First-principles data

I-for-H exchanged 4H-SiC(000$\bar{1}$) (12.2 per nm²) starting from one H on every top C, 0.98 nm² cell by r2SCAN+rVV10 (remark: a rebuilt layer, which a real surface needn't reach; on the hexagonally stacked one of this polytype's two terraces; this method missed its lab check on level shifts) -> shift of the vacuum level from the unmodified surface, relative to the potential deep in the slab 1.95 eV
initially bare tetragonal SrTiO3(001), TiO2-ended, after replacing 7.4 O per nm² by 2 F each, 1.21 nm² cell by HSE06//r2SCAN+rVV10 (remark: a rebuilt layer, which a real surface needn't reach; the slab may be too thin) -> shift of the vacuum level from the unmodified surface, relative to the potential deep in the slab 0.08 eV